{"formula": "ZrTiN₂", "sg": "R3̄m, no. 166", "xc": "PET-OMAD-S (machine-learned potential)", "relative energy vs. the P2/m polymorph [meV atom⁻¹]": -4.83}
{"formula": "YScO3", "sg": "Pm-3m", "xc": "DFT-PBE", "relative energy vs. the P2/m polymorph [meV atom⁻¹]": 395.9}
{"formula": "In₃GaN₄", "sg": "P6₃mc, no. 186", "xc": "GFN1-xTB (tight binding)", "relative energy vs. the P2/m polymorph [meV atom⁻¹]": -184.2}
{"formula": "cubic LaScO₃", "xc": "DFT (r2SCAN)", "remark": "doubtful: it includes the strain energy of another functional's geometry", "relative energy vs. the P2/m polymorph [meV atom⁻¹]": -21.00}
{"formula": "BiSb", "sg": "F4̄3m, no. 216", "xc": "DFT-PBE", "remark": "doubtful: it includes the strain energy of another functional's geometry", "relative energy vs. the P2/m polymorph [meV atom⁻¹]": 219.2}
{"formula": "CaTi₂S₄", "sg": "C2/m, no. 12", "xc": "PET-OMat-S (machine-learned potential)", "relative energy vs. the P2/m polymorph [meV atom⁻¹]": 7.99}
{"formula": "TaW", "sg": "Cmmm", "xc": "EAM (force field)", "relative energy vs. the P2/m polymorph [meV atom⁻¹]": -8.57}
{"formula": "CsCl-type LiAu", "sg": "Pm-3m", "xc": "PET-MAD-S 1.6 (machine-learned potential)", "relative energy vs. the P2/m polymorph [meV atom⁻¹]": -57.63}